We ran r2SCAN+U on manganese orthogermanate (Fd-3m, cubic) and found that its maximum atomic magnetic moment μ_max is 4.22 μB, its μ_0M is 0.00 T and its ferromagnetic stabilization energy relative to the lowest competing magnetic order is -56 meV per magnetic atom.
When Re3Tc (P63/mmc, hexagonal) is calculated with DFT-r2SCAN, the formation energy from the elements is 0.00 eV/atom.
We ran DFT-r2SCAN on Br2Ni2Te (R3m, rhombohedral) and found that its formation energy from the elements is -0.43 eV/atom.
When W6CoP2 (P-4m2) is calculated with DFT-r2SCAN, the shear modulus is 142 GPa and the Young's modulus (Y) is 366 GPa.
We ran PBEsol+DMFT at 600 K with a fixed double counting, paramagnetic on Co4LuMn (P6/mmm, hexagonal) (double counting: fixed, kelvin: 600) and found that its DMFT gap in the paramagnetic phase is 0.0 eV, its largest persistent on-site moment along one axis in the paramagnetic DMFT solution is 3.0 μB and its largest instantaneous local magnetic moment along one axis from DMFT is 3.30 μB.
When B2F7Na (C2/c, monoclinic) is calculated with DFT-r2SCAN, the mean atomic volume is 14.7 Å³/atom.
We ran r2SCAN+U on LiVTc2O6 (P1) and found that its maximum atomic magnetic moment μ_max is 1.46 μB and its μ_0M is 0.00 T.
We ran DFT-r2SCAN on MgNiSi2 (Cmcm) and found that its mean atomic volume is 13.8 Å³/atom.